[GGA-PBEsol] Al3Rh (0001) surface (P6_3/mmc), 15.5 Å thick film: vacuum work function = 3.99 eV
[HSE] Ag3SeF2 (010) surface (Immm), 5.2 Å thick film: calculated bandgap = 0.00 eV